DFT results

Ag2ZnO2 (P41212); r2SCAN; atomic volume 14.1 Å3/atom
Al1 Be5 (F-43m, no. 216); r2SCAN; ρ_calc 2.16 g/cc; decomposition energy (negative if stable) 85 meV per atom; cohesion energy 3.68 eV atom⁻¹; DOS(EF) 0.19 per eV per atom
H2 Na1 O4 Ta1 (Fdd2, no. 43); r2SCAN+rVV10; total magnetic moment per atom 0.00 μB/atom
Ag1 B1 P4 Si2 (I-4, no. 82); HSEsol; computed band-gap energy 1.02 eV